Calculated properties

trigonal Ba1 Cd2 P2 (P-3m1) | HSE06 with spin-orbit coupling where it matters, averaged at 300 K, over all directions | avg. m_h* at the HSE06 level 0.45 mₑ